DFT results

Na6Au2O (space group Fm-3m) | DFT-r2SCAN | CIELAB lightness L* 50 | CIELAB a* 23 | CIELAB b* (+ yellow, − blue) -5 | metric chroma C*ab 24
ZnAgCa2 (space group P4/mmm) | DFT-r2SCAN | CIELAB lightness L* 75 | CIELAB a* 4 | CIELAB b* (+ yellow, − blue) 2 | metric chroma C*ab 5
Zr3MgY2N6 (space group C2/m) | DFT-r2SCAN | CIELAB lightness L* 33 | CIELAB a* 32 | CIELAB b* (+ yellow, − blue) -26 | metric chroma C*ab 41
AlMg5Sc2 (space group Amm2) | DFT-r2SCAN | CIELAB lightness L* 82 | CIELAB a* 0.00 | CIELAB b* (+ yellow, − blue) 6 | metric chroma C*ab 6
Y3SbAs2 (space group P-3m1) | r2SCAN+rVV10 | CIELAB lightness L* 69 | CIELAB a* -1 | CIELAB b* (+ yellow, − blue) 3 | metric chroma C*ab 3
Sn2Au2Pd3 (space group R-3m) | DFT-r2SCAN | CIELAB lightness L* 79 | CIELAB a* -3 | CIELAB b* (+ yellow, − blue) 3 | metric chroma C*ab 4
Sn2Pd4Sr3 (space group C2/m) | DFT-r2SCAN | CIELAB lightness L* 78 | CIELAB a* 2 | CIELAB b* (+ yellow, − blue) 11 | metric chroma C*ab 12
Ca2In3Sn (space group Pmm2) | DFT-r2SCAN | CIELAB lightness L* 84 | CIELAB a* 2 | CIELAB b* (+ yellow, − blue) 2 | metric chroma C*ab 3
Zn2Ca2BaGe2 (space group R-3m) | DFT-r2SCAN | CIELAB lightness L* 73 | CIELAB a* -4 | CIELAB b* (+ yellow, − blue) -5 | metric chroma C*ab 6
Cu2Ag2Au3 (space group Cmmm) | DFT-r2SCAN | CIELAB lightness L* 86 | CIELAB a* 1 | CIELAB b* (+ yellow, − blue) 11 | metric chroma C*ab 11
SrZrZn4 (space group P6/mmm) | DFT-r2SCAN | CIELAB lightness L* 78 | CIELAB a* -4 | CIELAB b* (+ yellow, − blue) -3 | metric chroma C*ab 5
Ag6Sr5Ba (space group Cmmm) | DFT-r2SCAN | CIELAB lightness L* 70 | CIELAB a* -2 | CIELAB b* (+ yellow, − blue) -11 | metric chroma C*ab 11